First-principles data

hexagonal Al2Pd4HfY (P-6m2) by r2SCAN meta-GGA → volume 17.8 Å³ per atom
Sc2PdGa (Fm-3m) by r2SCAN meta-GGA → volume 18.4 Å³ per atom
BaRu2Si2 (Fddd) by r2SCAN meta-GGA → volume 20.3 Å³ per atom
tetragonal PbCe2H2 (I4/mmm) by r2SCAN meta-GGA → volume 19.9 Å³ per atom
monoclinic Y6Si2AsS3 (C2/m) by r2SCAN meta-GGA → volume 23.3 Å³ per atom
triclinic RbMnSe2O8 (P-1) by r2SCAN meta-GGA → volume 15.6 Å³ per atom
G-phase Co16Zr6Si7 by r2SCAN meta-GGA → volume 12.7 Å³ per atom
orthorhombic Rh6MgSc5 (Immm) by r2SCAN meta-GGA → volume 16.2 Å³ per atom